Computed values

DFT-r2SCAN run on Cu3In4 (R-3m, no. 166) finished: density of states within about 0.2 eV of the Fermi level = 0.304 states/eV per atom
DFT-r2SCAN run on Sc4RuCo (I422, no. 97) finished: density of states within about 0.2 eV of the Fermi level = 0.914 states/eV per atom
vdW-DF2 run on MoRu4Co (R3, no. 146), +0.8% isotropic strain within the (0001) plane finished: density of states within about 0.2 eV of the Fermi level = 1.231 states/eV per atom
DFT-PBEsol run on Mg2Y (I4/mmm, no. 139) finished: density of states within about 0.2 eV of the Fermi level = 0.920 states/eV per atom, mean Fermi velocity = 4.224 10⁵ m/s, shear modulus (Hill average) = 24.26 GPa, Young's modulus (Hill average) = 60.60 GPa, elastic constant C11 = 65.11 GPa, elastic constant C12 = 21.06 GPa
r2SCAN+SOC run on Ti5V3 (P4/mmm, no. 123) finished: density of states within about 0.2 eV of the Fermi level = 1.951 states/eV per atom
DFT-r2SCAN run on Pt2AuCu5 (I4/mmm, no. 139) finished: density of states within about 0.2 eV of the Fermi level = 0.322 states/eV per atom
AM05 run on AuPt (Pmmn, no. 59) finished: density of states within about 0.2 eV of the Fermi level = 0.960 states/eV per atom, mean Fermi velocity = 3.643 10⁵ m/s
OFR2 run on TaTi2C (P63/mmc, no. 194), constrained to the TaMo2C lattice finished: density of states within about 0.2 eV of the Fermi level = 0.854 states/eV per atom
DFT (LDA) run on Mo2VC2 (R-3m, no. 166), constrained to the Ta2VC2 lattice finished: density of states within about 0.2 eV of the Fermi level = 0.687 states/eV per atom
HISS+SOC run on HfPdNi2Ge2 (P4mm, no. 99), +1% isotropic strain within the (001) plane finished: density of states within about 0.2 eV of the Fermi level = 0.601 states/eV per atom
TPSS run on WGeSi (I4mm) finished: density of states within about 0.2 eV of the Fermi level = 0.151 states/eV per atom, mean Fermi velocity = 5.141 10⁵ m/s
DFT (LDA) run on Mo3Rh (Pm-3n, no. 223), constrained to the Nb3Rh lattice finished: density of states within about 0.2 eV of the Fermi level = 1.469 states/eV per atom
DFT-r2SCAN run on Sr2CaAl3 (P4/mmm), on the lattice of Sr2CaMg3 finished: density of states within about 0.2 eV of the Fermi level = 0.591 states/eV per atom, Drude plasma energy (mean over directions) = 4.538 eV, Drude plasma energy (in the basal plane) = 4.951 eV, Drude plasma energy (along c) = 3.573 eV, resistivity times mean free path, ρλ (mean over directions) = 16.49 10⁻¹⁶ Ω m², resistivity times mean free path, ρλ (in the basal plane) = 15.05 10⁻¹⁶ Ω m²
HISS run on tetragonal BaNi2As2 (I4/mmm, no. 139) finished: density of states within about 0.2 eV of the Fermi level = 0.522 states/eV per atom
DFT-PBEsol run on LiRu2Si (Fm-3m, no. 225), constrained to the LiCo2Si lattice finished: density of states within about 0.2 eV of the Fermi level = 0.727 states/eV per atom, mean Fermi velocity = 6.580 10⁵ m/s
HSEsol run on B33 NiTi (Cmcm) finished: density of states within about 0.2 eV of the Fermi level = 0.257 states/eV per atom, mean Fermi velocity = 4.165 10⁵ m/s
DFT-PBEsol run on SnNBr (P4/nmm, no. 129) (remark: doubtful) finished: density of states within about 0.2 eV of the Fermi level = 0.350 states/eV per atom
MS-PBEl run on HfTaNbC3 (I4mm, no. 107) finished: density of states within about 0.2 eV of the Fermi level = 0.303 states/eV per atom
DFT-r2SCAN run on ScZr3C (Pm-3m, no. 221), constrained to the ScZr3O lattice (remark: doubtful) finished: density of states within about 0.2 eV of the Fermi level = 0.947 states/eV per atom
optPBE-vdW run on TiTaW2Mo4 (P4/mmm, no. 123) finished: density of states within about 0.2 eV of the Fermi level = 0.578 states/eV per atom
DFT (LDA) run on HfZrSbN (P-6m2, no. 187) finished: density of states within about 0.2 eV of the Fermi level = 0.415 states/eV per atom
WC run on Al4NP2Bi (Pmm2, no. 25), constrained to the Ga4NP2Bi lattice finished: density of states within about 0.2 eV of the Fermi level = 0.289 states/eV per atom
DFT-r2SCAN run on Pb2CuS3 (Immm) finished: density of states within about 0.2 eV of the Fermi level = 0.144 states/eV per atom
WC run on CuAuSn (P4/nmm, no. 129) finished: density of states within about 0.2 eV of the Fermi level = 0.369 states/eV per atom